With PET-MAD-S 1.6 (machine-learned potential), we obtain for K₂CdSiTe₄ (space group Fmm2) a G_Hill of 11.61 GPa, an E_VRH of 29.01 GPa, an ω_max(Γ) of the simulation cell of 373.9 cm-1, a relative energy vs. the I4̄2m ordering with 100% heteroatomic pairs of 29.23 meV per atom, a Poisson's ratio (Voigt–Reuss–Hill average) of 0.249 and a longitudinal wave velocity of the polycrystalline aggregate of 2.753 km s⁻¹.
Calculations on intermetallic ZrPt₂Ni (space group I4/mmm) with PBEsol yield a K0 of 228 GPa.